First-principles data

compound; space group; case; functional; remark; result
TaPtCoZn; F-43m, no. 216; -; DFT (r2SCAN); not the ground state; lowest optical phonon at the zone centre (negative if imaginary) 151.5 cm⁻¹
HfMo₃C₂N₂; R-3m, no. 166; -; DFT (r2SCAN); -; lowest optical phonon at the zone centre (negative if imaginary) -61.16 cm⁻¹
HfReS₂Se₂; P-3m1, no. 164; -; r2SCAN+rVV10; doubtful; lowest optical phonon at the zone centre (negative if imaginary) 25.00 cm⁻¹
Ti₃NiGe₂Si₂; Pmm2, no. 25; -; MACE-MPA-0 (machine-learned potential); -; lowest optical phonon at the zone centre (negative if imaginary) 34.26 cm⁻¹
HfTiCu; P4/nmm; -; PET-MAD-S 1.6 (machine-learned potential); -; lowest optical phonon at the zone centre (negative if imaginary) 83.53 cm⁻¹
Ti₆AlGa₂N₃; C2/m, no. 12; -; PET-MAD-S 1.6 (machine-learned potential); -; lowest optical phonon at the zone centre (negative if imaginary) 124.0 cm⁻¹
NbTaIr6; P-6m2; -; PET-OMAD-S (machine-learned potential); -; lowest optical phonon at the zone centre (negative if imaginary) 99.64 cm⁻¹
Cu2In3Bi; Fmm2; -; DFT (r2SCAN); -; lowest optical phonon at the zone centre (negative if imaginary) 59.45 cm⁻¹
Hf₈V; I4/mmm, no. 139; -; MACE-MPA-0 (machine-learned potential); -; lowest optical phonon at the zone centre (negative if imaginary) -54.18 cm⁻¹
Nb₂Co₃Mo; R-3m, no. 166; -; SevenNet-0 (machine-learned potential); -; lowest optical phonon at the zone centre (negative if imaginary) 58.42 cm⁻¹
Pd2CuSn; P4/mmm; -; DFT (PBEsol); -; lowest optical phonon at the zone centre (negative if imaginary) 100.6 cm⁻¹
ScBN₂; P3m1, no. 156; -; DFT (PBEsol); -; "lowest optical phonon at the zone centre (negative if imaginary) 162.6 cm⁻¹; mean electronic relative permittivity 7.801; long-wavelength refractive index (mean over directions) 2.793"
Ta₃Co₂; I4/mmm, no. 139; -; DFT (PBEsol); -; lowest optical phonon at the zone centre (negative if imaginary) 93.11 cm⁻¹
ScBi₃Se₄Te₂; Cm, no. 8; -; PET-OMat-S+D3(BJ) (machine-learned potential); -; lowest optical phonon at the zone centre (negative if imaginary) 38.73 cm⁻¹
SnPb₄S₃Se₂; I4/mmm, no. 139; -; PET-OMat-S (machine-learned potential); -; lowest optical phonon at the zone centre (negative if imaginary) -93.60 cm⁻¹
Co4Pt4Ni; I4/mmm; -; SevenNet-0 (machine-learned potential); -; lowest optical phonon at the zone centre (negative if imaginary) 66.86 cm⁻¹
Co₂PtCu₈; C2/m, no. 12; -; EAM (force field); -; lowest optical phonon at the zone centre (negative if imaginary) 96.85 cm⁻¹
ordered YAl₀.₂₅In₀.₇₅O₃; P-1, no. 2; -; MACE-MPA-0 (machine-learned potential); -; lowest optical phonon at the zone centre (negative if imaginary) 84.32 cm⁻¹
titanium orthosilicate; Cmmm, no. 65; -; DFT (LDA); -; lowest optical phonon at the zone centre (negative if imaginary) 137.0 cm⁻¹
V₆PtAl; Pm-3, no. 200; -; MACE-MPA-0 (machine-learned potential); -; lowest optical phonon at the zone centre (negative if imaginary) 100.6 cm⁻¹
BaSr3Pd; I4mm; -; WC; -; lowest optical phonon at the zone centre (negative if imaginary) 51.51 cm⁻¹
Mn2Ir4InAl; P4/mmm; -; DFT (r2SCAN); -; lowest optical phonon at the zone centre (negative if imaginary) 90.19 cm⁻¹
Ir₂CoNiAl₄; P4mm, no. 99; -; PET-OMat-S (machine-learned potential); -; lowest optical phonon at the zone centre (negative if imaginary) 85.25 cm⁻¹
AgHBr₂; I4/mcm, no. 140; -; MACE-MPA-0 (machine-learned potential); -; lowest optical phonon at the zone centre (negative if imaginary) -34.69 cm⁻¹
CuZnO₂; I4₁/amd, no. 141; -; SevenNet-l3i5 (machine-learned potential); -; lowest optical phonon at the zone centre (negative if imaginary) 119.4 cm⁻¹
Sn2C7Si; Cm; -; PET-OMAD-S (machine-learned potential); -; lowest optical phonon at the zone centre (negative if imaginary) 126.6 cm⁻¹
ordered In₂.₅Al₀.₅N₂As; P3m1, no. 156; -; PET-OMAD-S (machine-learned potential); -; lowest optical phonon at the zone centre (negative if imaginary) 18.79 cm⁻¹
InTiPt₆; P4/mmm, no. 123; -; PET-MAD-S 1.6 (machine-learned potential); -; lowest optical phonon at the zone centre (negative if imaginary) 71.92 cm⁻¹
cadmium bromide; -; sheet, uniaxial strain of +2% in the sheet plane, transverse to the shortest primitive vector, no Poisson relaxation; MACE-MPA-0+D3(BJ) (machine-learned potential); -; lowest optical phonon at the zone centre (negative if imaginary) 62.60 cm⁻¹
LiZrRhSi; F-43m, no. 216; -; WC; -; lowest optical phonon at the zone centre (negative if imaginary) 207.0 cm⁻¹
Cs₂YScSe₄; P-3m1, no. 164; -; DFT (PBEsol); -; "lowest optical phonon at the zone centre (negative if imaginary) 38.92 cm⁻¹; mean electronic relative permittivity 6.388; long-wavelength refractive index (mean over directions) 2.527; birefringence (extraordinary less ordinary index) -0.251"
ScNiLiAl; F-43m, no. 216; -; DFT (PBEsol); -; lowest optical phonon at the zone centre (negative if imaginary) 166.4 cm⁻¹